First-principles data

When RhZn [Pm-3m] is calculated with the RPA on a reaction (on r²SCAN's orbitals), the energy to give off solid Zn by the RPA is 0.84 eV per Zn atom. When WZ indium arsenide is calculated with r²SCAN+rVV10, the energy of formation is -0.4 eV/atom. Experiment gives InAs (F-43m) a formation enthalpy of -57.8 kJ/mol.